Computed values

crystal, system, theory, remark, result
amorphous SiO2 with 4.1 OH per nm², "reaction O-[C3H9Si]* + Ni(dmap)2 → O-Ni(dmap)* + [C3H9Si]dmap (Ni(dmap)2 = bis(1-dimethylamino-2-propoxo)nickel) at a full inhibitor layer of (dimethylamino)trimethylsilane (bound by SiMe3(NMe2) + H* → SiC3H9* + C2H7N; 2.8 per nm²), 1.45 nm² cell", ωB97M-V//r2SCAN+rVV10, not checked against measurements; a higher saddle may lie on the way; one patch of a glass that a learned potential made; the slab has a lower form, apparent activation energy relative to the separated reactants 1.52 eV
clean a-HfO2 surface, "reaction Mo(PhEt)2 → Mo(PhEt)* + PhEt (Mo(PhEt)2 = bis(ethylbenzene)molybdenum), 1.19 nm² supercell", optB88-vdW//r2SCAN+rVV10, not checked against measurements; one patch of a glass that a learned potential made, reaction energy from the separated reactants to the separated products -0.84 eV
bare TiN(100), "reaction LaCp3 → La(C5H5)2* + C5H5* (LaCp3 = tris(cyclopentadienyl)lanthanum) at a full inhibitor layer of butanethiol (bound by BuSH → C4H9S* + ½ H2; 5.6 per nm²), less one molecule per cell,, 1.78 nm² cell, gas at 10 Pa", transition-state theory on optB88-vdW//r2SCAN+rVV10, "not checked against measurements; from a constrained structure, not a true saddle; the reference layer relaxed to a lower form; with estimated vibrations", log10[k(250 °C)/s⁻¹] for the adsorbed precursor state reacting -42.8
bare Ru(0001), "reaction C8H17S* → C8H17* + S* at a full inhibitor layer of 1-octanethiol (bound by OctSH → C8H17S* + ½ H2; 5.7 per nm²), 1.57 nm² cell", transition-state theory on r2SCAN+rVV10, "this method missed its lab check on layers' densities and losses; the loss may only thin the layer; the product can fall back, so it assumes a further step that takes 1 s; the products may lie far above their lowest places; with estimated vibrations", "log10 of the site-normalized net reaction rate in s⁻¹ at 150 °C, with competing channels neglected -5.2; log10 of the site-normalized net reaction rate in s⁻¹ at 250 °C, with competing channels neglected -4.2; log10 of the site-normalized net reaction rate in s⁻¹ at 350 °C, with competing channels neglected -3.6; log10 of the site-normalized net reaction rate in s⁻¹ at 450 °C, with competing channels neglected -3.1"
clean (110) facet of W, "reaction C8H17S* → C8H17* + S* at a full inhibitor layer of 1-octanethiol (bound by OctSH → C8H17S* + ½ H2; 6.1 per nm²), 1.48 nm² supercell", r2SCAN+rVV10, this method missed its lab check on layers' densities and losses; the products may lie far above their lowest places, energy of reaction to the adsorbed products 0.29 eV
θ-TaN(0001) slab with a complete layer of NH sitting where the next N atoms would be, "(dimethylamino)trimethylsilane adsorbed, 0.89 nm² supercell", transition-state theory on r2SCAN+rVV10, not checked against measurements; a structure isn't fully relaxed, Arrhenius parameter Ea of molecular desorption at 250 °C 0.57 eV; log10 of the attempt frequency for molecular desorption in s⁻¹ at 250 °C 17.4; decadic logarithm of the molecular desorption rate constant in s⁻¹ at 150 °C 10.6; decadic logarithm of the molecular desorption rate constant in s⁻¹ at 250 °C 12.0; decadic logarithm of the molecular desorption rate constant in s⁻¹ at 350 °C 12.8
clean (111) facet of Cu, "(tert-butylimido)tris(dimethylamido)tantalum adsorbed on a full inhibitor layer of butanethiol (bound by BuSH → C4H9S* + ½ H2; 6.1 per nm²), less one molecule per cell,, 1.48 nm² supercell", transition-state theory on optB88-vdW//r2SCAN+rVV10, not checked against measurements; with estimated vibrations, decadic logarithm of the molecular desorption rate constant in s⁻¹ at 150 °C 10.0; decadic logarithm of the molecular desorption rate constant in s⁻¹ at 250 °C 11.9; decadic logarithm of the molecular desorption rate constant in s⁻¹ at 350 °C 13.1
"H-terminated Si(100)-(2×1), one H per surface dimer atom", "reaction Si-H* + Ru(dmpd)2 → Si-Ru(dmpd)* + Hdmpd (with further changes of bonds; Ru(dmpd)2 = bis(2,4-dimethylpentadienyl)ruthenium), in-plane cell area 1.18 nm², pressure of the gas 10 Pa", transition-state theory on optB88-vdW//r2SCAN+rVV10, r2SCAN+rVV10 missed its lab check on sticking probabilities; a lower path may exist; crowded by its periodic images; other bonds change too; the saddle may be that of another motion, "log10 of the site-normalized net reaction rate in s⁻¹ at 150 °C, with competing channels neglected -5.3; log10 of the site-normalized net reaction rate in s⁻¹ at 250 °C, with competing channels neglected -4.4; log10 of the site-normalized net reaction rate in s⁻¹ at 350 °C, with competing channels neglected -3.7; log10 of the site-normalized net reaction rate in s⁻¹ at 450 °C, with competing channels neglected -3.2"
amorphous Al2O3 with 7.2×10¹⁴ OH/cm², "reaction O-H* + InMe3 → O-InMe2* + CH4 (InMe3 = trimethylindium) at a full inhibitor layer of (dimethylamino)trimethylsilane (bound by SiMe3(NMe2) + H* → SiC3H9* + C2H7N; 2.7 per nm²), less one molecule per cell,, in-plane cell area 1.11 nm², pressure of the gas 10 Pa", transition-state theory on optB88-vdW//r2SCAN+rVV10, not checked against measurements; one patch of a glass that a learned potential made; the slab has a lower form; with estimated vibrations, "log10 of the site-normalized net reaction rate in s⁻¹ at 150 °C, with competing channels neglected 3.1; log10 of the site-normalized net reaction rate in s⁻¹ at 250 °C, with competing channels neglected 2.4; log10 of the site-normalized net reaction rate in s⁻¹ at 350 °C, with competing channels neglected 1.6"